crystal, symmetry, case, functional, remark, result
hexagonal ScSeF, P63/mmc, -, TASK, -, electron effective mass m* 0.48 mₑ
vanadium aluminium carbide MAX phase, P63/mmc, -0.5% isotropic strain within the (11-20) plane, PBEsol, -, lowest optical phonon frequency at Γ (imaginary shown as negative) 112.2 cm^-1
VWCN, Pmn21, -, LDA, -, mean density of states in a window of roughly ±0.2 eV centred on EF 0.156 states/eV per atom
antiperovskite Ca3SnO, Pm-3m, -1.5% uniaxial strain along [111], PBEsol, -, strain energy Es 2.035 meV per atom; axial stress under uniaxial loading (tensile positive) -1.910 GPa
AuPt, P-6m2, -, r2SCAN, -, mean density of states in a window of roughly ±0.2 eV centred on EF 1.156 states/eV per atom; Fermi velocity averaged over the Fermi surface 3.295 10⁵ m/s
Li2CdI4, P-42m, -1.2% biaxial strain in the (001) plane, B1WC, -, calculated minimum direct band gap 3.562 eV
rhombohedral InSc2YN4, R3m, -, TM, -, electron effective mass m* 0.41 mₑ
orthorhombic CuV3, Cmmm, at a pressure of 10 GPa, r2SCAN, -, mean density of states in a window of roughly ±0.2 eV centred on EF 0.827 states/eV per atom; Fermi velocity averaged over the Fermi surface 3.598 10⁵ m/s
tetragonal Pd5CuTi2, I4/mmm, -, EAM (force field), -, compression modulus 136 GPa
hexagonal Ti4C2GeAl, P-6m2, -, PBEsol+DMFT, -, largest local d moment surviving at long times in the paramagnet 0.074 Bohr magnetons; maximum instantaneous local moment of a d shell 1.563 Bohr magnetons; mass enhancement factor 1.103
MgZnGe2As4, Pc, -, optB88-vdW, -, hole conductivity effective mass (directional harmonic mean) 0.093 mₑ
monoclinic Ta6O, C2/m, +1.2% isotropic strain within the (001) plane, r2SCAN, without LO-TO splitting, maximum zone-center phonon frequency (no LO-TO splitting) 640 cm^-1
tetragonal VCu2LiSe4, P-42m, -, BLYP, without LO-TO splitting, maximum zone-center phonon frequency (no LO-TO splitting) 370 cm^-1
tetragonal AuNa2H5, I4mm, -, r2SCAN, -, lowest optical phonon frequency at Γ (imaginary shown as negative) 109.7 cm^-1; average ε∞ 3.838; long-wavelength refractive index n∞ averaged over polarisation directions 1.959; optical anisotropy Δn (ne − no) 0.225
tetragonal ZnNaRbO2, I4mm, -, HISS, -, calculated energy band gap 3.80 eV
rhombohedral Te2Se, R3m, at a pressure of 1.5 GPa, GAM, -, calculated minimum direct band gap 0.677 eV